monoclinic P21/c Hf0.5Zr0.5O2 co-doped with Sc (9.38%) and V (9.38%) on the cation sublattice, stress-free, one quasi-random Hf13Zr13Sc3V3O64 cell / r2SCAN+rVV10 / mean q_B(Sc): 2.12 e / mean q_B(Hf): 2.72 e / mean q_B(Zr): 2.68 e / mean q_B(V): 2.37 e / mean q_B(O): -1.31 e
N adatom on Mo(110) precovered with 2.7 CH2CHCH2 per nm², 1.12 nm² cell / rev-vdW-DF2 / Bader charge on the adsorbate (net): -1.24 e / Δφ on adsorption: 0.05 eV / highest harmonic vibrational frequency of the adsorbate: 551 cm-1
Cl impurity in the coherent twin boundary (Σ3 [1-10](111) symmetric tilt) of FCC Rh, substituting for Rh, 3.2 solute atoms per nm² / r2SCAN + Landauer transport (remark: this method missed its lab check on pure metals' clean boundaries; may not be converged) / solute contribution to the specific grain boundary resistance: 0.194 fΩ m² / resistance-area product: 0.267 fΩ m² / mean electron reflection probability: 37.2 % / Landauer G/A: 1.390 ×10¹⁵ S/m²
rhombohedral LaAlO3, nearest-neighbor V_O–Mg_Al pair, charge +1, atom: Al with 5 O at 1.77 to 1.87 Å, 2.1 Å from the defect / r2SCAN ΔSCF (remark: such values missed their lab check, which had only other elements) / change in aluminum 2p binding energy from its perfect-crystal value: 0.24 eV / Al 2p BE shift due to initial-state effects, relative to the perfect lattice: 0.27 eV / ΔE_B(Al 2p) due to final-state effects (vs. the pristine host): -0.03 eV